Simulation summary

EAM (force field) gives L12 Pd₃Pt a mixing energy relative to Pd and Pt in the Fm3̄m structure of 21.33 meV/atom.